diamond cubic Si, Na_i center, +1 charge state, Td symmetry by PBEsol at r2SCAN's lattice (remark: may depend on the cell's size and k-points) → average distance between the defect Na atom and 4 neighboring Si atoms 2.513 Å